1. Sr₅VN₅ (Pbcm): r2SCAN E_f -1.08 eV/atom
2. Tl₂MgSnS₄ (I4̄2m): r²SCAN with spin–orbit coupling valence-band spin splitting 0.00 meV, spin splitting of the conduction band 0.00 meV, conduction-band spin-splitting coefficient α 0.05 eV Å